Computed values

According to PBEsol ΔSCF on r2SCAN geometries, a Ge-on-Zr substitution neighboring a missing O atom (Ge_Zr–v_O) in monoclinic ZrO2 (space group P21/c) (charge -2, on the O site with 3 Zr at 2.05 to 2.16 Å, atom: Zr with 6 O at 2.05 to 2.30 Å, 2.2 Å from the defect) (remark: such values missed their lab check, which had only other elements; less sure, as charge may have moved towards the hole) has a Zr 3d BE shift vs. pristine crystal of -1.36 eV.